compound	space group	system	method	remark	result
Sb4S3Se3	Pm	sheet, 2 layers	HSE06+D3(BJ)	-	electron affinity (EA) 4.00 eV
magnesium zinc selenide (MgZnSe$_2$)	R3m, rhombohedral	(11-20) surface, t$_{film}$ = 10.2 Å	WC	-	electron affinity (EA) 3.77 eV
Sn$_2$GeSi	P3m1, trigonal	Bi substitutional on Sn (Bi$_{Sn}$) (next to 4 Ge), 1 in every 16 substituted	r²SCAN	-	energy of substitution 0.86 eV
Ga$_4$TeSe$_3$	Cm, monoclinic	ultrathin sheet, 1L nanosheet	PBE0@PBE	doubtful	ionisation energy 6.43 eV
intermetallic RhAl$_3$	P4/mmm, tetragonal	(110) surface, t$_{film}$ = 8.1 Å	GGA-PBE	-	average nearest-neighbor distance 2.624 Å; distance between the top and bottom atomic planes of the slab 6.232 Å; shortest interatomic distance d$_{min}$ 2.544 Å
NbW$_2$SiGe$_5$	Cm, monoclinic	-	GGA-PBEsol	-	DOS within ~0.2 eV of E$_F$ 0.315 states/eV per atom
scandium indium nitride (Sc$_5$In$_3$N$_8$)	Cm, monoclinic	Cd substitutional on In (Cd$_{In}$) (site 1 of 3), 1 in every 6 substituted	GGA-PBE	doubtful	total spin moment m$_s$ of the cell 0.172 Bohr magnetons; largest local spin magnetic moment μ$_{spin}$ 0.024 Bohr magnetons
TiPt2TeSSe4	-	sheet	r²SCAN	-	ionisation energy 4.97 eV